First-principles data

Compound, Space group, System, Method, Remark, Result, experiment
Ba2ZrSnO6, P4/mmm, +2.4% isotropic strain within the (001) plane, DFT (PBE), -, volume per atom 15.4 Å³/atom, -
YScAlN3, P3m1, -, r2SCAN meta-GGA, -, volume per atom 11.4 Å³/atom, -
In3Ga2AlN6, P3m1, "+3% uniaxial strain along [11-20], other dimensions held", DFT (PBE), -, calculated band gap Eg 0.23 eV, -
NbW3S7Se, P3m1, uniaxial strain ε = +2% along [1-100], PBE+D3(BJ), -, volume per atom 18.2 Å³/atom, -
Cr2GeO4F2, Pnma, -, DFT (PBEsol), not the ground state, magnetic moment per atom 0.67 Bohr magnetons per atom, -
sellaite (magnesium fluoride), -, uniaxial strain ε = -0.8% along [110], DFT (PBE), -, lowest Γ-point phonon frequency excluding acoustic modes (imaginary reported as negative) 88.77 cm^-1; average high-frequency dielectric constant 1.973; directionally averaged long-wavelength refractive index 1.405, "unstrained MgF2 (P42/mnm): refractive index 1.35 (at 4000 nm); unstrained MgF2 (rutile, P42/mnm): electronic permittivity 1.91"
orthorhombic cesium tetrahydroaluminate, -, -, DFT-LDA, doubtful: it includes the strain energy of another functional's geometry, formation energy -0.29 eV per atom, CsAlH4 (phase not stated): formation enthalpy -165 kJ/mol (298 K)
WMo2, Fmmm, -0.75% isotropic strain within the (001) plane, EAM (force field), without LO-TO splitting, highest-frequency Γ mode without LO–TO splitting 256 cm^-1, -
Hf2CN, Cm, -, PET-OMAD-S (machine-learned potential), -, volume per atom 11.8 Å³/atom, -
HgMnS2, P3m1, -, DFT (PBE), -, formation energy -0.33 eV per atom, -
EuGe2, P6/mmm, +3% biaxial strain in the (0001) plane, r2SCAN meta-GGA, -, Fermi-surface average of vF 3.306 10⁵ m/s; maximum local spin moment 6.466 Bohr magnetons, -
Co6PtNi, P-6m2, -, DFT (PBEsol), -, density of states within about 0.2 eV of the Fermi energy 0.704 states/eV per atom; near-EF spin polarization -51.44 %; maximum local spin moment 1.682 Bohr magnetons, -
A15 V3Ga, Pm-3n, "+2% biaxial strain in the (001) plane, other dimensions held", DFT (PBE), doubtful, strain energy Es 11.61 meV atom⁻¹, -
Ga5AlP6, Cm, -, DFT (PBEsol), -, hole effective mass (harmonic mean over directions) 0.221 m_0, -
divanadium pentasulfide, I4/mmm, -, DFT (PBE), -, volume per atom 29.3 Å³/atom, -
Re2WMoO12, P4mm, -, r2SCAN meta-GGA, -, density of states within about 0.4 eV of the Fermi energy 0.159 states/eV per atom, -